ScGaTa$_2$O$_8$ (space group Imm2, #44), 2.5 GPa by PBE => d$_{max}$ from Ta to its first coordination shell 2.076 Å, change in cell volume -1.237 %
TaTi3Si2Ge2 (space group Pmmm), +1.5% uniaxial strain along [010] by r2SCAN => d$_{max}$ from Ta to its first coordination shell 2.971 Å, mean transverse strain ε$_{trans}$ -0.298 %
Ta2O5 (space group Pmmn), +2.25% biaxial strain in the (010) plane by PBE => d$_{max}$ from Ta to its first coordination shell 2.184 Å, out-of-plane strain normal to (010) -1.791 %
TaNb$_4$N$_5$ (space group Amm2, #38) by PBEsol => d$_{max}$ from Ta to its first coordination shell 2.212 Å
TaV3O8 (space group Cmmm) by PBEsol => d$_{max}$ from Ta to its first coordination shell 1.997 Å
Ta2NbN3 (space group Cm), -2.4% biaxial strain in the (001) plane by PBE => d$_{max}$ from Ta to its first coordination shell 2.269 Å, out-of-plane strain normal to (001) 1.469 %
TiTaSiGe (space group Pmm2, #25), (010) in-plane biaxial strain of +0.8% by PBEsol => d$_{max}$ from Ta to its first coordination shell 3.102 Å, out-of-plane strain normal to (010) -0.775 %
TaNbW$_2$ (space group P2/m, #10), uniaxial [010] strain of +3% by PBE => d$_{max}$ from Ta to its first coordination shell 2.851 Å, mean transverse strain ε$_{trans}$ -1.065 %
NaLiGe2Ta2O10 (space group C2), at 2 GPa by PBEsol => d$_{max}$ from Ta to its first coordination shell 2.011 Å, change in cell volume -2.543 %
TaW$_2$ (space group Fmmm, #69) by PBE => d$_{max}$ from Ta to its first coordination shell 2.809 Å
Al$_2$TaNbO$_8$ (space group Cm, #8), (001) in-plane biaxial strain of +2.4% by PBEsol => d$_{max}$ from Ta to its first coordination shell 2.228 Å, out-of-plane strain normal to (001) -1.290 %
TaW$_2$N$_3$ (space group Amm2, #38), (100) in-plane biaxial strain of +3% by PBEsol => d$_{max}$ from Ta to its first coordination shell 2.227 Å, out-of-plane strain normal to (100) -1.862 %
TaRuSi (space group Ima2, #46) by r2SCAN => d$_{max}$ from Ta to its first coordination shell 2.858 Å
TaNbMo$_2$S$_8$ (space group Pm, #6), uniaxial [010] strain of -1.2% by r²SCAN+D3(BJ) => d$_{max}$ from Ta to its first coordination shell 2.461 Å, mean transverse strain ε$_{trans}$ 0.217 %
Ti$_2$Ta$_2$NbVC$_6$ (space group Amm2, #38), uniaxial [001] strain of -3% by r2SCAN => d$_{max}$ from Ta to its first coordination shell 2.211 Å, mean transverse strain ε$_{trans}$ 0.569 %
Hf$_2$TaNi$_2$Si$_3$ (space group Cm, #8), (001) in-plane biaxial strain of -1.6% by PBEsol => d$_{max}$ from Ta to its first coordination shell 3.432 Å, out-of-plane strain normal to (001) 1.353 %
ScTaO$_4$ (scandium tantalate) (space group Cmmm, #65), (100) in-plane biaxial strain of -1% by PBEsol => d$_{max}$ from Ta to its first coordination shell 2.003 Å, out-of-plane strain normal to (100) 0.367 %
TaZn$_2$ (space group Cmmm, #65), uniaxial [001] strain of +1.6% by PBEsol => d$_{max}$ from Ta to its first coordination shell 2.843 Å, mean transverse strain ε$_{trans}$ -0.502 %
ScPb2TaO6 (space group Pmm2), -1% uniaxial strain along [100] by r2SCAN => d$_{max}$ from Ta to its first coordination shell 2.012 Å, mean transverse strain ε$_{trans}$ 0.412 %
Ta$_2$WReS$_8$ (space group Pmm2, #25), (010) in-plane biaxial strain of +2% by PBE+D3(BJ) => d$_{max}$ from Ta to its first coordination shell 2.468 Å, out-of-plane strain normal to (010) -0.513 %
TaNbP2 (space group Pc), +1% biaxial strain in the (001) plane by PBEsol => d$_{max}$ from Ta to its first coordination shell 2.536 Å, out-of-plane strain normal to (001) -0.996 %
TaSiCSn (space group Pmm2, #25), 10 GPa by PBE => d$_{max}$ from Ta to its first coordination shell 2.975 Å, change in cell volume -7.033 %
CoTa2O6 (space group C2/m), -0.8% biaxial strain in the (001) plane by PBEsol => d$_{max}$ from Ta to its first coordination shell 2.302 Å, out-of-plane strain normal to (001) 0.759 %
TaNb3AsP3 (space group Pmm2), -0.75% uniaxial strain along [100] by PBEsol => d$_{max}$ from Ta to its first coordination shell 2.536 Å, mean transverse strain ε$_{trans}$ 0.245 %
TiTaNbN$_3$ (space group Imm2, #44) by r2SCAN => d$_{max}$ from Ta to its first coordination shell 2.182 Å
Ta2CrC3 (space group Immm), -1% biaxial strain in the (001) plane by PBEsol => d$_{max}$ from Ta to its first coordination shell 2.231 Å, out-of-plane strain normal to (001) 0.721 %
TaNb2VO10 (space group Pm), -1.5% uniaxial strain along [100] by r²SCAN+D3(BJ) => d$_{max}$ from Ta to its first coordination shell 2.163 Å, mean transverse strain ε$_{trans}$ 0.607 %
TaNb$_3$N$_4$ (space group Pmm2, #25) by PBEsol => d$_{max}$ from Ta to its first coordination shell 2.211 Å
M'-lutetium tantalate (space group P2/c, #13), uniaxial [010] strain of +1% by r2SCAN => d$_{max}$ from Ta to its first coordination shell 2.197 Å, mean transverse strain ε$_{trans}$ -0.172 %
TaNb2N3 (space group Cm), +1.5% uniaxial strain along [010] by PBEsol => d$_{max}$ from Ta to its first coordination shell 2.224 Å, mean transverse strain ε$_{trans}$ -0.346 %
ScSr$_2$TaO$_6$ (space group Pmm2, #25), uniaxial [100] strain of +0.5% by PBE (remark: doubtful) => d$_{max}$ from Ta to its first coordination shell 2.089 Å
Ta$_2$WMoS$_8$ (space group Pmm2, #25) by PBE+D3(BJ) => d$_{max}$ from Ta to its first coordination shell 2.463 Å